## Y at the bcc Mo Σ9 (221)[11̄0] symmetric tilt GB, areal solute density 1/0.89 nm⁻²
PBEsol results
remark: the same calculation in r2SCAN missed its lab check
segregation energy from a substitutional site in bulk Mo (negative if bound) (most stable site): -2.38 eV